Simulation summary

* Ag2TeO3 (C2/m), -3% uniaxial strain along [100]: PBEsol lattice parameter a 11.21 Å, length of lattice vector b 6.248 Å, lattice parameter c 7.301 Å, mass per unit volume 5.956 g/cm3, mean nearest-neighbour distance 2.008 Å, shortest Ag–neighbor distance in the first coordination shell 2.046 Å
* CoCu4NiSn2 (Amm2), +2.4% uniaxial deformation along [001]: PBE lattice parameter a 4.294 Å, length of lattice vector b 5.303 Å, lattice parameter c 9.823 Å, mass per unit volume 9.044 g/cm3, mean nearest-neighbour distance 2.576 Å, shortest Cu–neighbor distance in the first coordination shell 2.517 Å
* Ga2TeS (P-6m2), +0.75% biaxial strain in the (0001) plane: PBE+D3(BJ) lattice parameter a 3.878 Å, lattice parameter c 15.92 Å, mass per unit volume 4.790 g/cm3, mean nearest-neighbour distance 2.479 Å, shortest S–neighbor distance in the first coordination shell 2.431 Å, longest center-to-vertex distance in the S coordination polyhedron 2.431 Å
* F5MgSb (P2_1/c), under biaxial strain of -0.8% in the (010) plane: PBE lattice parameter a 5.597 Å, length of lattice vector b 10.22 Å, lattice parameter c 8.058 Å, mass per unit volume 4.003 g/cm3, mean nearest-neighbour distance 2.005 Å, shortest Sb–neighbor distance in the first coordination shell 2.028 Å
* MoReS2Te2 (P3m1), -0.8% uniaxial strain along [0001]: PBE+D3(BJ) lattice parameter a 3.286 Å, lattice parameter c 12.77 Å, mass per unit volume 8.364 g/cm3, mean nearest-neighbour distance 2.504 Å, shortest Re–neighbor distance in the first coordination shell 2.361 Å, longest center-to-vertex distance in the Re coordination polyhedron 2.361 Å
* Hf2ZrSe3Te3 (Cm), +1% uniaxial strain along [010]: PBE+D3(BJ) lattice parameter a 19.75 Å, length of lattice vector b 3.835 Å, lattice parameter c 6.390 Å, mass per unit volume 7.330 g/cm3, mean nearest-neighbour distance 2.734 Å, shortest Hf–neighbor distance in the first coordination shell 2.658 Å
* t-HfO2, under biaxial strain of +2.25% in the (001) plane: LDA lattice parameter a 3.607 Å, lattice parameter c 5.031 Å, mass per unit volume 10.68 g/cm3, mean nearest-neighbour distance 2.072 Å, shortest O–neighbor distance in the first coordination shell 2.072 Å, longest center-to-vertex distance in the O coordination polyhedron 2.594 Å; vs measured: unstrained HfO2 (phase not stated): density 10.2 g/cm³
* Ge3N8Si3 (Pm): PBE lattice parameter a 7.905 Å, length of lattice vector b 3.026 Å, lattice parameter c 7.909 Å, mass per unit volume 4.180 g/cm3, mean nearest-neighbour distance 1.779 Å, lattice parameter β (conventional cell) 119.6 deg